Crystal & Symmetry & System & Method & Remark & Energy of substitution [eV] \\
\hline
trigonal ordered Mg$_{0.5}$Zn$_{1.5}$Y & P$\bar{3}$m1 & lanthanum-for-yttrium substitution ($\mathrm{La_{Y}}$) (site 3 of 3), 1 in 12 & DFT-r2SCAN & - & 0.2 \\
tetragonal Ba$_{2}$SrAu & P4/mmm & lanthanum-for-barium substitution ($\mathrm{La_{Ba}}$), 1 in 16 & DFT-HSE06 & - & 0.1 \\
tetragonal Pt$_{3}$Al & P4/mbm & gallium-for-platinum substitution ($\mathrm{Ga_{Pt}}$) (site 2 of 3), 1 in 24 & r2SCAN+D3(BJ)-ATM & - & -0.7 \\
trigonal platinum ditelluride & P$\bar{3}$m1 & calcium-for-platinum substitution ($\mathrm{Ca_{Pt}}$), 1 in 18 & r2SCAN+SOC & doubtful: it includes the strain energy of another functional's geometry & -1.4 \\